Calculated properties

Al8Ni2Nb (Immm), ε_biax = +3% in the (100) plane | r2SCAN+rVV10 (remark: doubtful: the average over energy may be far from the value at the Fermi level itself, and can even change the other way) | DOS within ~0.4 eV of EF 0.296 states/eV per atom
TaWMo2S8 (P3m1) | rVV10 | E_form -0.99 eV/atom
IrCsF6 (R-3m), +1.5% uniaxial strain parallel to [0001] | HSEsol | net spin moment 0.25 Bohr magnetons per atom
Al2Cr (Pnma), ferromagnetic | r2SCAN | net spin moment 0.62 Bohr magnetons per atom